DFT results

Within PET-OMAD-S (machine-learned potential), LuBi$_2$O$_4$I (P4/mmm) is found to have a shear modulus (Hill average) of 40.77 GPa, a Young's modulus (Hill average) of 100.7 GPa, an elastic constant C11 of 175.8 GPa, an elastic constant C12 of 78.40 GPa, an elastic constant C13 of 34.43 GPa and an elastic constant C33 of 51.71 GPa.

Within PBE, ordered Sc$_{0.5}$In$_{0.5}$N (P3m1) is found to have a mean electron mass of 0.20 m_e.

Within PET-MAD-S 1.6 (machine-learned potential), GaAl$_2$P$_2$As (I-4m2) is found to have a shear modulus (Hill average) of 45.46 GPa, a Young's modulus (Hill average) of 113.3 GPa, an elastic constant C11 of 143.9 GPa, an elastic constant C12 of 24.92 GPa, an elastic constant C13 of 54.05 GPa and an elastic constant C33 of 115.4 GPa.

GaBP$_2$ (P-4m2) was studied in r2SCAN, where its hole mass (harmonic mean over directions) equals 0.244 m_e.

Within PET-OMAD-S (machine-learned potential), HfNiGe (F-43m) is found to have a volume of 16.2 Å³/atom.

Within PBEsol, Mg$_2$H$_3$F (Imma) is found to have a mean electron mass of 0.55 m_e.

Within HSE06@PBE, rubidium fluorosilicate (Fm-3m) is found to have a calculated smallest direct gap of 9.588 eV.

Within PBEsol, Ru$_2$Pt (P-3m1) is found to have an elastic Debye temperature of 455.4 K.